First-principles data

Task: estimate the LDA result for CoGeTi [Pnma].
Answer: average DOS within approximately ±0.4 eV of the Fermi level 0.765 states/eV per atom

Q: What does vdW-DF3-opt1 give for a neutral Ga-on-Rh antisite defect (Ga_Rh) (5-fold site) in CuGa₄Rh₃Sr₂ [P-4m2] (30-atom supercell)?
A: The average DOS within approximately ±0.4 eV of the Fermi level is 0.529 states/eV per atom.

Q: What does HSE06 give for a neutral Cr vacancy (V_Cr) in B₆CaCr₂ [Immm] (27-atom supercell)?
A: The average DOS within approximately ±0.4 eV of the Fermi level is 0.246 states/eV per atom.

Task: estimate the r2SCAN result for Fe substituting for Cu (Fe_Cu) in CuIr₂Nb [I4/mmm] (12.5% Fe-doped).
Answer: average DOS within approximately ±0.4 eV of the Fermi level 0.556 states/eV per atom, spin polarization ratio near the Fermi energy -3.62 %, total spin magnetic moment of the cell 3.437 Bohr magnetons and maximum local spin moment 3.097 Bohr magnetons

Task: estimate the PBEsol result for AuBi₃Cu₅Sn₃ [P3m1].
Answer: average DOS within approximately ±0.4 eV of the Fermi level 0.389 states/eV per atom

Q: What does HSE06 give for Ir₂PdZn₄ [I4/mmm]?
A: The average DOS within approximately ±0.4 eV of the Fermi level is 0.161 states/eV per atom.

Q: What does PBEsol give for PdCoSn4 [P4/mmm]?
A: The average DOS within approximately ±0.4 eV of the Fermi level is 0.402 states/eV per atom.

Q: What does OFR2 give for a neutral Si-on-Al antisite defect (Si_Al) in Al₄CaIrSi₂ [P4/mmm] (32-atom supercell)?
A: The average DOS within approximately ±0.4 eV of the Fermi level is 0.227 states/eV per atom.

Q: What does r2SCAN give for B20 AlPd?
A: The average DOS within approximately ±0.4 eV of the Fermi level is 0.273 states/eV per atom.

Task: estimate the PBEsol result for Cu substituting for Ni (Cu_Ni) (site 2 of 4) in Ni₇Pd [P4/mmm] (3.57% Cu-doped).
Answer: average DOS within approximately ±0.4 eV of the Fermi level 1.502 states/eV per atom, spin polarization ratio near the Fermi energy -60.94 %, total spin magnetic moment of the cell 17.45 Bohr magnetons and maximum local spin moment 0.702 Bohr magnetons

Task: estimate the LDA result for In₂Ti₅ [C2/m].
Answer: average DOS within approximately ±0.4 eV of the Fermi level 1.193 states/eV per atom

Q: What does HSE06 give for W2PdPt5 [C222]?
A: The average DOS within approximately ±0.4 eV of the Fermi level is 0.427 states/eV per atom.